Computed values

r2SCAN+rVV10 run on WF3 (tungsten trifluoride) (No. 12) finished: average bond length from W to its 6 closest atoms = 2.054 Å